Computed values

r²SCAN predicts that MgGe₆ [Cmcm] has a volume of 21.8 Å³ per atom. OFR2 predicts that BaPbO₂ [P4/mmm] has an electron effective mass of 0.17 electron masses. LDA predicts that MnIr₂Al [P4/mmm] has a volume of 13.1 Å³ per atom. GW (G₀W₀@r²SCAN) predicts that ordered Hf₀.₂₅Zr₀.₅Ti₀.₂₅O₂ [C222] ((010)-plane biaxial strain: +3%, cell clamped out of plane) has a theoretical smallest direct gap of 4.575 eV. r²SCAN predicts that La3InN2 [P63/mmc] (on the lattice of Y3InN2) has a mean distance to the nearest neighbour of 2.553 Å and a mean distance from the La site to its first shell of neighbours of 2.471 Å. PBEsol gives Cd₂ScPd₃ [P4/mmm] a bulk modulus of 132 GPa. r²SCAN-L gives Zr₂Ni₄ZnAl [P-3m1] a density of states within about 0.2 eV of the Fermi level of 0.702 states/eV per atom. EAM (force field) predicts that Fe₆PtPd [Fm-3m] (+1% axial strain in the [001] direction) has an energy relative to the unstrained cell of 0.203 meV/atom and a uniaxial stress, positive in tension of 0.553 GPa.